formula; symmetry; case; functional; result
orthorhombic SnZnRbKTe4; I222, #23; -; r2SCAN; mean distance from K to its 10 nearest neighbours 3.717 Å
tetragonal V3S2; I4/mmm, #139; -; r2SCAN+rVV10; lowest optical phonon at the zone centre (negative if imaginary) 80.71 cm⁻¹
GeIn4STe6; P-3m1; -; rVV10; density of states within about 0.4 eV of the Fermi level 0.417 states/eV per atom
AlIn3N2PAs; P1; -2% uniaxial strain along [001]; HSE06; theoretical band gap 1.0 eV